First-principles data

YPt₂Cu (I4/mmm), Lu_Y defect, 1 out of 8 by PET-OMat-S (machine-learned potential) -> substitutional energy -0.3 eV
(100)-oriented B₃N₂P surface (I4̄m2), slab thickness = 6.9 Å by r2SCAN+D3(BJ)-ATM -> ionization potential (IP) 4.6 eV
KBrF6 (R-3m), Cs substituting for K, 1 in 8 by HSE06 hybrid DFT -> a 7.782 Å, c lattice constant 7.621 Å, average of the 12 shortest interatomic distances from the doping site 3.179 Å, volume change per atom 3.185 %
(112̄0)-oriented Hf₂C surface (R3̄m), slab thickness = 4.9 Å by r2SCAN meta-GGA -> computed E_gap 0.0 eV
Sc₄Pd₂NiZn (R3̄m), Sc_Zn⁰ defect, vs. pure elements, 32 atoms/cell by r2SCAN meta-GGA -> formation enthalpy 1.7 eV
(100)-oriented SnTe₅ surface (P2/m), slab thickness = 11.0 Å by r2SCAN+D3(BJ)-ATM -> average DOS within approximately ±0.2 eV of the Fermi level 0.558 states/eV per atom
(010)-oriented MgZn₂Se₂Te surface (Cm), slab thickness = 4.2 Å by MS0 (remark: doubtful: it includes the strain energy of another functional's geometry) -> γ_surf 0.3 J/m^2
BaZrAs2O8 (P-3), Si substituting for As, 1 in 6 by HSE06 hybrid DFT (remark: doubtful: it includes the strain energy of another functional's geometry) -> substitutional energy -2.4 eV
NbCoPb (F-43m) by HSE06 hybrid DFT -> bulk modulus B0 165 GPa
Ba2Au3Ge (Pmm2), neutral Ba vacancy (next to 8 Au and 4 Ge), 24-atom cell, from the pure elements by GGA-PBEsol -> formation enthalpy 2.9 eV
Cd₂ZnS₂Se (R3), V_Zn⁰ defect (next to 4 S), vs. pure elements, 48 atoms/cell by r2SCAN+rVV10+SOC (remark: doubtful: it includes the strain energy of another functional's geometry) -> formation enthalpy 4.3 eV
NbSn₃S₈, 2D form by r2SCAN meta-GGA (remark: doubtful: the k-points may have missed a band edge, or a crossing of bands) -> electron affinity χ 5.8 eV